Computed values

formula & symmetry & functional & remark & formation enthalpy at 298 K including harmonic vibrational contributions, with solid V and black phosphorus as reference states [eV atom⁻¹] \\
\hline
V4P3 & Cmcm, No. 63 & RPBE//rev-vdW-DF2 & not checked against measurements & -0.841 \\